Simulation summary

Q: What does GGA-PBEsol give for Hg substituting for In in InBi [F-43m] (1 in 16)?
A: The density of states N(E) averaged over approximately E_F ± 0.4 eV is 0.157 states/eV per atom.

Task: estimate the rev-vdW-DF2 result for the Teᵢ⁰ defect in Hf₂SSe₂Te [P3m1, trigonal] (24-atom cell) (remark: doubtful).
Answer: density of states N(E) averaged over approximately E_F ± 0.4 eV 0.136 states/eV per atom

Q: What does GGA-PBEsol give for C₄Hf₃Ti [Pmmm, orthorhombic]?
A: The density of states N(E) averaged over approximately E_F ± 0.4 eV is 0.149 states/eV per atom.

Q: What does PBE+SOC give for AlGa [R3̄m, rhombohedral]?
A: The density of states N(E) averaged over approximately E_F ± 0.4 eV is 0.409 states/eV per atom.

Q: What does GGA-PBEsol give for the Mn_W defect in ReW [Cmmm, orthorhombic] (12.5% Mn)?
A: The density of states N(E) averaged over approximately E_F ± 0.4 eV is 0.843 states/eV per atom, the spin polarisation of the electronic states near the Fermi level is 4.89 %, the total spin magnetic moment of the cell is 2.562 μ_B and the largest on-site spin moment is 2.437 μ_B.

Q: What does GGA-PBEsol give for the Cu_Ni defect in Fe₂Ni [P3̄m1, trigonal] (1 in 9)?
A: The density of states N(E) averaged over approximately E_F ± 0.4 eV is 1.275 states/eV per atom, the spin polarisation of the electronic states near the Fermi level is -34.11 %, the total spin magnetic moment of the cell is 48.48 μ_B and the largest on-site spin moment is 2.381 μ_B.

Task: estimate the LAK result for the Al_Si defect (site 3 of 4) in Ni₂PdSi₄Ti [Pm, monoclinic] (25% Al).
Answer: density of states N(E) averaged over approximately E_F ± 0.4 eV 0.554 states/eV per atom

Q: What does r²SCAN give for Sn substituting for Ti in ZrTiN2 [R-3m] (1 in 7)?
A: The density of states N(E) averaged over approximately E_F ± 0.4 eV is 0.357 states/eV per atom.

Task: estimate the LAK result for L12 Pd3Pt [Pm-3m] (remark: doubtful).
Answer: density of states N(E) averaged over approximately E_F ± 0.4 eV 1.556 states/eV per atom

Q: What does GGA-PBE give for SnSi2Ge3 [P3m1]?
A: The density of states N(E) averaged over approximately E_F ± 0.4 eV is 0.083 states/eV per atom.

Task: estimate the r²SCAN result for the V_C⁰ defect (site 2 of 3) in C₅Hf₄W [R3̄m, rhombohedral] (30-atom cell).
Answer: density of states N(E) averaged over approximately E_F ± 0.4 eV 0.236 states/eV per atom

Q: What does GGA-PBEsol give for Mg substituting for Ag in alpha′-Ag3In [Pm-3m] (1 in 24)?
A: The density of states N(E) averaged over approximately E_F ± 0.4 eV is 0.298 states/eV per atom.

Task: estimate the GGA-PBE result for the V_C⁰ defect (site 3 of 3) in C₃Ge₂Si₅ [Cm, monoclinic] (30-atom cell).
Answer: density of states N(E) averaged over approximately E_F ± 0.4 eV 0.220 states/eV per atom

Task: estimate the GGA-PBEsol result for Zn substituting for Ni in Ni2B [I4/mcm] (1 in 16).
Answer: density of states N(E) averaged over approximately E_F ± 0.4 eV 0.540 states/eV per atom

Q: What does GGA-PBEsol give for the In_Sn defect (8-fold site) in Ba₅Sn₃ [Fmmm, orthorhombic] (1 in 12)?
A: The density of states N(E) averaged over approximately E_F ± 0.4 eV is 0.717 states/eV per atom.

Q: What does r²SCAN give for Al substituting for Si (site 6 of 7) in W3MoGeSi7 [Pm] (14.3% Al)?
A: The density of states N(E) averaged over approximately E_F ± 0.4 eV is 0.237 states/eV per atom.

Task: estimate the GGA-PBE result for the V_Sc⁰ defect (18-fold site) in Au₃Ga₈Sc₃ [C2/m, monoclinic] (28-atom cell).
Answer: density of states N(E) averaged over approximately E_F ± 0.4 eV 0.366 states/eV per atom

Task: estimate the DFT-LDA result for CNb₄P₃ [P3m1, trigonal].
Answer: density of states N(E) averaged over approximately E_F ± 0.4 eV 0.452 states/eV per atom

Task: estimate the GGA-PBE result for a neutral N vacancy (site 3 of 4) in W5MoN6 [Pmm2] (24-atom cell).
Answer: density of states N(E) averaged over approximately E_F ± 0.4 eV 0.461 states/eV per atom

Task: estimate the PBE+D3 result for In substituting for Al (next to 12 Al) in ZnAl2 [P-3m1] (1 in 16).
Answer: density of states N(E) averaged over approximately E_F ± 0.4 eV 0.381 states/eV per atom

Q: What does AM05 give for In₃Li [Pm3̄m, cubic] (remark: doubtful)?
A: The density of states N(E) averaged over approximately E_F ± 0.4 eV is 0.361 states/eV per atom.

Q: What does GGA-PBE give for Cu substituting for Li in NaLiHg [P-6m2] (1 in 12)?
A: The density of states N(E) averaged over approximately E_F ± 0.4 eV is 0.463 states/eV per atom.

Q: What does PBE+D3(BJ) give for SeTeZr [P3m1, trigonal]?
A: The density of states N(E) averaged over approximately E_F ± 0.4 eV is 0.268 states/eV per atom.

Q: What does DFT-LDA give for the P_Si defect (next to 4 Si) in CSi₃ [P4̄m2, tetragonal] (under +1.2% of biaxial strain in the (001) plane, 8.33% P)?
A: The density of states N(E) averaged over approximately E_F ± 0.4 eV is 0.137 states/eV per atom.